Simulation summary

crystal, symmetry, theory, result
Cs2CrSe3, Cmcm, r2SCAN+rVV10, Cs 5p orbital occupancy per atom 6.0; centroid of the occupied Cs 5p PDOS (E_F = 0) -8.79 eV; Cr 3d orbital occupancy per atom 4.8; centroid of the occupied Cr 3d PDOS (E_F = 0) -2.40 eV; Se 4p orbital occupancy per atom 4.8; centroid of the occupied Se 4p PDOS (E_F = 0) -2.32 eV
CuNi(SO4)2, P21/c, r2SCAN+U, Cu 3d orbital occupancy per atom 9.2; centre of gravity of the occupied Cu 3d states with respect to the top of the valence band -3.35 eV; Ni 3d orbital occupancy per atom 8.2; centre of gravity of the occupied Ni 3d states with respect to the top of the valence band -2.38 eV; S 3p orbital occupancy per atom 1.2; centre of gravity of the occupied S 3p states with respect to the top of the valence band -6.52 eV
rhombohedral Ra₄CaS₅, #166, r2SCAN+rVV10, S 3p orbital occupancy per atom 5.5; centre of gravity of the occupied S 3p states with respect to the top of the valence band -0.82 eV
hexagonal KRhO₂, #194, r²SCAN, K 3p orbital occupancy per atom 5.9; centre of gravity of the occupied K 3p states with respect to the top of the valence band -14.10 eV; Rh 4d orbital occupancy per atom 7.3; centre of gravity of the occupied Rh 4d states with respect to the top of the valence band -2.39 eV; O 2p orbital occupancy per atom 4.9; centre of gravity of the occupied O 2p states with respect to the top of the valence band -4.26 eV
rhombohedral NaTl₂AsCl₆, #148, r2SCAN+rVV10, Tl 6s orbital occupancy per atom 2.0; centre of gravity of the occupied Tl 6s states with respect to the top of the valence band -3.07 eV; Tl 6p orbital occupancy per atom 0.7; As 4s orbital occupancy per atom 2.0; centre of gravity of the occupied As 4s states with respect to the top of the valence band -8.87 eV; As 4p orbital occupancy per atom 2.2
orthorhombic Pd₅Al, #62, r²SCAN, Pd 4d orbital occupancy per atom 9.3; centroid of the occupied Pd 4d PDOS (E_F = 0) -2.69 eV; Al 3p orbital occupancy per atom 1.9; centroid of the occupied Al 3p PDOS (E_F = 0) -4.02 eV
triclinic AlGe, #2, r²SCAN, Al 3p orbital occupancy per atom 1.8; centroid of the occupied Al 3p PDOS (E_F = 0) -4.64 eV; Ge 4s orbital occupancy per atom 1.3; centroid of the occupied Ge 4s PDOS (E_F = 0) -9.01 eV; Ge 4p orbital occupancy per atom 3.0; centroid of the occupied Ge 4p PDOS (E_F = 0) -3.37 eV
monoclinic BiInS₂, #3, r2SCAN+rVV10, In 5p orbital occupancy per atom 1.6; S 3p orbital occupancy per atom 4.7; centroid of the occupied S 3p PDOS (E_F = 0) -3.12 eV